Simulation summary

Substitutional N on the O site adjacent to substitutional Si on the Hf site in m-HfO2 (most stable configuration of each charge state) was studied in HSE06 (remark: the supercell may bias an open shell's anisotropy; a charge isn't stable at this strain; not checked against measurements), where its thermodynamic transition level ε(+3/+2) relative to the valence band maximum at a hydrostatic volumetric strain of -1.5% equals 2.238 eV, its defect level E(+3/+2) − E_v, (001) biaxial strain of +2% equals 2.273 eV and its thermodynamic transition level ε(+3/+2) relative to the valence band maximum, uniaxial stress along [100] giving +1% strain equals 2.224 eV.